Zr2TiPd4Sb4 in I-42m, at 300 K | r2SCAN | upper cut-off frequency enclosing 50% of the integrated spectral thermal conductivity κ(ω) for 100 nm grains: 58 cm-1 | upper cut-off frequency enclosing 90% of the integrated spectral thermal conductivity κ(ω) for 100 nm grains: 127 cm-1